compound & symmetry & theory & Debye temperature Θ$_D$ from the average sound velocity [K] \\
\hline
La$_2$LiCuZn$_4$ & Amm2 & DFT (PBEsol) & 235.5 \\